Calculated properties

Formula & Symmetry & System & Method & Remark & Result & measured \\
\hline
Si$_4$C$_3$Ge & P$\bar{4}$m2 & P$_{\mathrm{C}}$ defect (site 2 of 2), substituted fraction x = 1/12 & PBE+SOC & doubtful & DOS near E$_F$ (about ±0.4 eV) 0.180 states/eV per atom & - \\
AgCuAl$_3$ & P3m1 & V$_{\mathrm{Al}}^{0}$ defect (12-fold site), 30-atom simulation cell, with respect to the elemental phases & DFT (r2SCAN) & - & formation energy 0.08 eV & - \\
NiW & P4/mmm & - & DFT (PBE) & - & DOS near E$_F$ (about ±0.2 eV) 0.908 states/eV per atom & - \\
LuSi$_2$ & P6/mmm & V$_{\mathrm{Lu}}^{0}$ defect, in the silicon-rich limit, using a cell of 36 atoms & DFT (PBE) & - & formation energy 1.36 eV & - \\
delafossite AgInO$_2$ & R$\bar{3}$m & F$_{\mathrm{i}}^{0}$ defect, 28 atoms per supercell & DFT (PBE) & - & maximum displacement of a host atom from its unrelaxed position 0.343 Å & - \\
α-PbO & P4/nmm & sheet, 2 layers & HSE06@PBE & - & computed electronic band gap 2.86 eV & bulk PbO (tetragonal, P4/nmm): band gap 1.9 eV (indirect) \\
B$_3$AlP$_2$As$_2$ (010) & Cm & 8.5 Å thick & PET-OMat-S+D3(BJ) (machine-learned potential) & - & specific surface energy 1.21 J/m^2 & - \\
NbRu$_3$ & P4/mmm & Co$_{\mathrm{Ru}}$ defect (site 2 of 2), -1.6% biaxial strain in the (001) plane, 1/24 doping & DFT (PBEsol) & - & ΔE$_{sub}$ -0.07 eV & - \\
ordered Mg$_{0.5}$Zn$_{0.5}$Si$_{0.5}$Ge$_{0.5}$O$_3$ & R3 & - & DFT (PBE) & - & harmonic mean of the directional hole effective masses 2.663 m₀; VRH shear modulus G 78.69 GPa; aggregate Young's modulus Y (VRH) 203.8 GPa; elastic stiffness constant C$_{11}$ 359.3 GPa; elastic stiffness constant C$_{12}$ 135.5 GPa; elastic stiffness constant C$_{13}$ 66.83 GPa & - \\
TiTaAl$_4$ (010) & Amm2 & 7.8 Å thick & revPBE & - & DOS near E$_F$ (about ±0.2 eV) 0.503 states/eV per atom & - \\
BiTeCl & P6$_3$mc & - & PBE+D3 & - & cell volume per atom 33.5 Å³/atom & - \\
TiMo$_2$RuN$_2$ (100) & Imm2 & 8.3 Å thick & DFT (PBE) & - & work function Φ 4.02 eV & - \\